Computed values

SrNb4O6 (P4/mmm) | r2SCAN meta-GGA | resistivity times mean free path along worst axis: 508 ×10⁻¹⁶ Ω m²
ZrVAg (P4/nmm) | r2SCAN meta-GGA | resistivity times mean free path along worst axis: 33.4 ×10⁻¹⁶ Ω m²
rhombohedral Tl3NbSe3S (R3m) | r2SCAN+rVV10 | electrons per atom (filled shells, S 3p): 4.5 | band centre from the valence band top (filled shells, S 3p): -2.09 eV
tetragonal Zr5RuSb2 (I4/mcm) | r2SCAN meta-GGA | absorption of a small sphere in water (400 to 700 nm): 13 μm²/μm³ | absorption of a small sphere in water (700 to 1350 nm): 6.3 μm²/μm³
RuO2 (Pbcn) | r2SCAN meta-GGA | states at the Fermi level per eV per atom of its element (Ru 4d): 0.42 | states at the Fermi level per eV per atom of its element (O 2p): 0.094
triclinic KOs2O8 (P-1) | r2SCAN+rVV10 | magnetisation: 0.068 T | spin polarisation at Fermi level: 99 %
monoclinic La2Br5 (P21/m) | r2SCAN+rVV10 | mean Bader basin volume (La): 23.4 Å³ | mean Bader basin volume (Br): 34.9 Å³
orthorhombic RbSr2BiO5 (Immm) | r2SCAN meta-GGA | distance to the next valence band: 0.18 eV
trigonal Tl2NiPd3Se6 (P-3m1) | r2SCAN meta-GGA | net magnetic moment: 0.00 μB per atom
tetragonal YNiIr2B (P4/mmm) | r2SCAN meta-GGA | mean interband ε2 from 800 to 2500 nm: 26
hexagonal MnPtGa (P63/mmc) | r2SCAN meta-GGA | mean Bader charge (Mn): 0.89 e | mean Bader charge (Pt): -1.38 e | mean Bader charge (Ga): 0.50 e
cubic TiVW2 (F-43m) | r2SCAN meta-GGA | colour CIELAB (L*): 78 | colour CIELAB (a*): 0.00 | colour CIELAB (b*): 2 | colour CIELAB (C*): 2
SrSnBi2 (P4/mmm) | r2SCAN+rVV10 | absorption of a small sphere in water (400 to 700 nm): 16 μm²/μm³ | absorption of a small sphere in water (700 to 1350 nm): 2.4 μm²/μm³
tetragonal Ba2Pt4AuSn3 (P-4m2) | r2SCAN meta-GGA | width of hyperbolic range: 0.00 eV | mean interband ε2 from 800 to 2500 nm: 31
monoclinic La3Ir2Ge4 (C2/m) | r2SCAN meta-GGA | wavelength (dip in reflectance): 600 nm | reflectance (dip in reflectance): 41 %
monoclinic RbTl2SF (P21/m) | r2SCAN+rVV10 | calculated least direct gap with spin-orbit coupling: 2.03 eV